Calculated properties

Q: What does ωB97M-V/SMD//B3LYP-D4 give for the aq. reaction forming Si(OH)4 plus TiF3Cl from HCl plus TiF3(OSi(OH)3) (in pure water, 1 M undissociated molecules, continuum solvation only) (remark: checked against only a few measurements)?
A: The ΔG_rxn at 25 °C is 1.2 kJ/mol and the electronic energy change of the reaction is 5.4 kJ/mol.

Task: estimate the DLPNO-CCSD(T)/CBS//B3LYP-D4 plus ωB97M-V/SMD solvation result for the aqueous reaction CH3C(O)OOH + SiF3(SiH(SiH3)2) → CH3COOH + SiF3(OSiH(SiH3)2) (in pure water, 1 M undissociated molecules, continuum solvation only) (remark: checked against only a few measurements).
Answer: ΔG_rxn at 25 °C -524.2 kJ/mol

Q: What does ωB97M-V/SMD//B3LYP-D4 give for the transformation of CH3C(O)OOH plus SiH2(CH3)2 into CH3COOH plus SiH(OH)(CH3)2 under aqueous conditions (in pure water, 1 M undissociated molecules, continuum solvation only) (remark: checked against only a few measurements)?
A: The ΔG_rxn at 25 °C is -434.2 kJ/mol and the electronic energy change of the reaction is -441.7 kJ/mol.

Q: What does DLPNO-CCSD(T)/CBS//B3LYP-D4 plus ωB97M-V/SMD solvation give for the aqueous reaction H3PO4 + Al(OH)2(NHAlCl2(H2O))(H2O) → P(O)(OH)2(OAlCl2(H2O)) + Al(OH)2(NH2)(H2O) (undissociated molecules at 1 mol/L in pure water, no explicit solvent) (remark: checked against only a few measurements)?
A: The ΔG_rxn at 25 °C is -61.6 kJ/mol.